{"formula": "FeCoNi", "sg": "No. 44", "case": "+3% (001) biaxial strain", "xc": "DFT (PBE)", "atomic volume [Å³/atom]": 12}
{"formula": "ordered Sn0.25Si0.25Ge0.5", "sg": "No. 156", "case": "+2% (0001) biaxial strain", "xc": "DFT-LDA", "atomic volume [Å³/atom]": 25}
{"formula": "CdMg2CuO4", "sg": "Pmm2", "case": "at 6 GPa", "xc": "PBE+D3(BJ)", "atomic volume [Å³/atom]": 10}
{"formula": "Hf2TaSe6", "sg": "P-3m1", "xc": "rev-vdW-DF2", "atomic volume [Å³/atom]": 24}